First-principles data

At the r²SCAN+rVV10 level, InAl3STe5 (space group Cm) shows a transverse wave speed cT in a polycrystalline solid of 1.761 km/s and a ΘD (elastic) of 186.9 K.
According to PET-OMAD-S (machine-learned potential), In4SiS3 (space group P2/c) has a transverse wave speed cT in a polycrystalline solid of 2.106 km/s and a ΘD (elastic) of 252.7 K.
According to DFT-r2SCAN, ordered Sn0.5Ge0.5 (space group Pmma) has a transverse wave speed cT in a polycrystalline solid of 2.458 km/s and a ΘD (elastic) of 264.7 K.
At the DFT-r2SCAN level, SnSi4O9 (space group C2) shows a transverse wave speed cT in a polycrystalline solid of 4.252 km/s and a ΘD (elastic) of 630.2 K.
At the DFT-PBEsol level, IrSr2 (space group I4/mcm) shows a transverse wave speed cT in a polycrystalline solid of 1.762 km/s and a ΘD (elastic) of 191.2 K.
At the DFT-PBEsol level, Mg2SbN3 (space group C2/c) shows a transverse wave speed cT in a polycrystalline solid of 3.780 km/s and a ΘD (elastic) of 537.4 K.
At the MACE-MPA-0 (machine-learned potential) level, SnZnAg2S2Te2 (space group Ama2) shows a transverse wave speed cT in a polycrystalline solid of 1.208 km/s and a ΘD (elastic) of 133.7 K.
At the DFT-r2SCAN level, ordered Rb2MgSn0.5Si0.5 (space group Amm2) shows a transverse wave speed cT in a polycrystalline solid of 1.623 km/s and a ΘD (elastic) of 156.4 K.
According to PET-OMat-S (machine-learned potential), AuCs4H3 (space group Fmmm) (atomic ordering with Fmm2 symmetry) has a transverse wave speed cT in a polycrystalline solid of 1.145 km/s and a ΘD (elastic) of 111.8 K.
According to MACE-MPA-0 (machine-learned potential), Al2MgSe4 (space group Ama2) has a transverse wave speed cT in a polycrystalline solid of 2.342 km/s and a ΘD (elastic) of 261.3 K.